- polar orthorhombic HfO2 (Pca21), (N_O + Si_Hf) complex, charge +3, at a 3-fold site of O, C1 symmetry, local vibrational mode: the highest of 2: HSE06 at r2SCAN's lattice (remark: its lab check passed, but had no case like this) harmonic wavenumber 1023 cm-1
- (0001) surface of α-quartz SiO2 bearing 9.7 geminal silanols per nm², band of the bend of OH bonded to Si (the higher in wavenumber of 2 such; one mode per cell) at the reacting site after the step O-H* + SiMe3(NMe2) → O-SiMe3* + HNMe2, 1.4 nm² cell: rev-vdW-DF2 (remark: not checked against measurements; the product may have lower forms) infrared intensity (per cell, field normal to the surface) 3.8 km/mol
- layered hexagonal AlN alloyed with Be and Zr (16.7% and 16.7% of the cation sublattice, respectively), flat layers imposed, stress-free, one quasi-random Al32Be8Zr8N48 cell: PBEsol (remark: not checked against measurements) energy relative to the wurtzite phase 135.2 meV per formula unit
- non-crystalline In–Ga–Zn oxide with [In]:[Ga]:[Zn] = 3:1:1, In atom (bonded to 5 O; 2.82 Å from the defect) at an O vacancy with one H 3.4 Å away (charge -1; as H on metal; the missing O was bonded to 2 In, 1 Ga and 1 Zn; the metals nearest to the vacant site are In at 1.9 Å, In at 1.9 Å, In at 2.5 Å, Zn at 2.5 Å and Ga at 3.3 Å): r2SCAN (remark: such values missed their lab check, which had only other elements; a learned potential made the glass; metals trap two of the electrons, and in HSE06 such forms are almost never as stable as charge +1) quadrupole coupling C_Q of ¹¹⁵In -179 MHz, field-gradient asymmetry η 0.72
- antipolar Pbca phase of Hf0.5Zr0.5O2 with Al and Mo substituted on 12.5% and 6.25% of the cation sites, respectively, stress-free, one quasi-random Hf13Zr13Al4Mo2O64 cell: r2SCAN+rVV10 (remark: not checked against measurements) energy relative to the polar Pca21 phase 30.0 meV per formula unit
- gaseous CoCl2(NCMe), name: (acetonitrile)dichlorocobalt: G0W0@ωB97X-D3(BJ)//ωB97X-D3(BJ) (remark: not checked against measurements) binding energy of occupied level 7 (counted from the highest, with levels of like energy grouped) 11.3 eV, binding energy of occupied level 8 (counted from the highest, with levels of like energy grouped) 11.4 eV, binding energy of occupied level 9 (counted from the highest, with levels of like energy grouped) 11.5 eV, binding energy of occupied level 10 (counted from the highest, with levels of like energy grouped) 11.7 eV, binding energy of occupied level 11 (counted from the highest, with levels of like energy grouped) 12.6 eV, binding energy of occupied level 12 (counted from the highest, with levels of like energy grouped) 12.8 eV
- vacancy-compensated Be-doped Hf0.5Zr0.5O2 in the antipolar Pbca structure, 3.12% Be on cation sites, 1.56% V_O on O sites, clamped to the polar phase's (111) plane at +2% biaxial strain, in its own lowest orientation, one quasi-random Zr16Hf15BeO63 cell: r2SCAN (remark: not checked against measurements) energy relative to the polar Pca21 film 15.3 meV per formula unit
- vacuum-separated Hf0.5Zr0.5O2 (111) slab containing 5 cation planes and constructed from the non-centrosymmetric orthorhombic structure (space group Pca2_1), polar axis c, Hf and Zr in alternate planes, with 4 × (O replaced by NH) on each face per 45 Å² cell: r2SCAN+rVV10 (remark: not checked against measurements; includes the effect of the field from its faces' net charge) excess stress per face along the cell's 7.14 Å edge (positive if tensile) 0.84 N/m, excess stress per face perpendicular to the cell's 7.14 Å edge (positive if tensile) 1.98 N/m, magnitude of the shear excess stress per face along the cell's 7.14 Å edge 0.06 N/m
- MgZnSe2 (P-4m2), Ru_Zn defect, an ordered alloy: DD-RSH-CAM (remark: less sure for a partly filled d or f shell) transition level above valence band (+2/+1) 0.31 eV, transition level below conduction band (+2/+1) 3.44 eV, transition level above valence band (+1/0) 1.05 eV, transition level below conduction band (+1/0) 2.70 eV, transition level above valence band (0/-1) 2.82 eV, transition level below conduction band (0/-1) 0.93 eV
- dissociation step *CHC → *CH + *C on the (110) facet of RuAl terminated by both Al and Ru: rev-vdW-DF2 (remark: not checked against measurements) reaction energy (each species adsorbed separately) -0.41 eV
- *MoO2Cl2 → *MoO2Cl + *Cl on NH*-precovered Mo(321), 12.6 NH* nm⁻², 1.11 nm² cell: harmonic transition-state theory on optB88-vdW//rev-vdW-DF2 (remark: the same calculation in rev-vdW-DF2 missed its lab check on clean surfaces' barriers; the saddle has no imaginary mode on a rigid slab; may be too fast, as any rise to the separated fragments isn't counted) log10 of the reaction probability per collision from the gas (300 °C, if the layer doesn't block it) 0.0
- the reaction CH2CC* → CHCC* + H* on Al-terminated D023-ZrAl3(110): r2SCAN+rVV10//rev-vdW-DF2 (remark: the same calculation in rev-vdW-DF2 missed its lab check) activation barrier from the adsorbed reactant 1.30 eV
- β-Si3N4(10-10) surface bearing 4.5 NH2 and 4.5 NH per nm², with 4.5 HF per nm² adsorbed, 1.32 nm² cell: r2SCAN+rVV10 (remark: from a provisional projection) mean H-N ICOHP (added H bonded to 1 N) -9.20 eV, mean H-N bond order ICOBI (added H bonded to 1 N) 0.86
- amorphous indium zinc oxide with an atomic In:Zn ratio of 1:2, O atom (bonded to 1 In and 3 Zn; 2.26 Å from the defect) at an O vacancy holding two H (charge +2; as one H on metal and a hydroxyl; the missing O was bonded to 2 In and 2 Zn; nearest metals Zn at 1.9 Å, In at 2.4 Å, Zn at 2.7 Å, In at 2.7 Å and Zn at 3.1 Å): LAK on r2SCAN geometries (remark: such values missed their lab check; a learned potential made the glass) quadrupole coupling C_Q of ¹⁷O -2.51 MHz
- amorphous SiO2 film with TaN(001) top and bottom electrodes and 4.0 × 10¹⁴ cm⁻² of extra oxygen, N atom (bonded to 6 Ta at 2.19 to 2.32 Å; 3.2 Å from the defect's centre; 2.2 Å into the electrode from the electrode's outer plane) at an N vacancy (4.4 Å into the electrode from the electrode's outer plane) in a stack: r2SCAN ΔSCF (remark: atoms' shifts narrowly missed their lab check; one small model of the interface) core-level N 1s binding energy (from the Fermi level, calibrated to one measured line) 397.93 eV, core-level N 1s binding-energy shift (relative to the mean line inside the electrode without the defect) -0.11 eV
- gaseous TeMe(OtBu), name: (tert-butoxo)(methyl)tellurium: G0W0@ωB97X-D3(BJ)//ωB97X-D3(BJ) (remark: not checked against measurements) binding energy of occupied level 14 (counted from the highest, with levels of like energy grouped) 22.4 eV, binding energy of occupied level 15 (counted from the highest, with levels of like energy grouped) 23.0 eV, binding energy of occupied level 16 (counted from the highest, with levels of like energy grouped) 24.9 eV, binding energy of occupied level 17 (counted from the highest, with levels of like energy grouped) 30.2 eV